formula	symmetry	case	functional	remark	result
Si	-	vacancy–vacancy complex (V_Si–V_Si), N↑ − N↓ equivalent to 1 μB at q = +1 and 0 μB at q = 0	r²SCAN	may be a broken-symmetry spin state; such barriers missed their lab check, and real ones can be far lower	Marcus barrier height for electron trapping at the defect with charge +1 2.13 eV; classical barrier to hole trapping by the defect in charge state 0, from configuration-coordinate curves 0.00 eV; ΔEb for h⁺ capture (Marcus), initial charge state 0 0.00 eV
beta-Ga2O3	C2/m	Hg-on-Ga substitution, 6-fold O-coordinated Ga site, mean distance 2.00 Å, total magnetic moment 2 μB for q = +1 and 1 μB for q = 0	HISS	such barriers missed their lab check, and real ones can be far lower	Marcus barrier height for electron trapping at the defect with charge +1 2.30 eV